Task: estimate the r2SCAN result for LaZnO₂ (P4/mmm) (remark: doubtful: the cell and its end members may not have kept one structure).
Answer: mixing energy relative to ZnO and LaO in the F4̄3m structure -200.1 meV/atom